Calculated properties

alpha-aluminum(III) oxide, chlorine–zirconium complex (ClO–ZrAl), charge 0, spin 1, about C1 symmetry
functional: DD-PBE0 on HSE06 geometries
remark: the ground state is unsure
N↑ − N↓ summed over all Al atoms: 0.10 electrons
N↑ − N↓ summed over all Cl atoms: 0.12 electrons
N↑ − N↓ summed over all O atoms: 0.48 electrons
N↑ − N↓ summed over all Zr atoms: 1.29 electrons